Nb4AlC2 in Cmcm by DFT (PBEsol) → bulk modulus B 219 GPa
Fe$_{3}$Al$_{2}$Ge in P6$_{3}$/mmc, hexagonal by DFT (r2SCAN) → net magnetization 0.00 μB per atom
GeSi$_{2}$O$_{6}$ in C2, monoclinic by PBE0 → calculated minimum direct energy gap 7.76 eV, theoretical density 3.12 g/cm³, E$_{compound}$ − E$_{competing}$ phases 18 meV atom⁻¹
Hf$_{2}$Rh$_{3}$Cd in P$\bar{3}$m1, trigonal by DFT (r2SCAN) → theoretical density 12.92 g/cm³, E$_{compound}$ − E$_{competing}$ phases -2 meV atom⁻¹, cohesive energy of the solid 5.86 eV atom⁻¹, total DOS at the Fermi energy 0.70 per eV per atom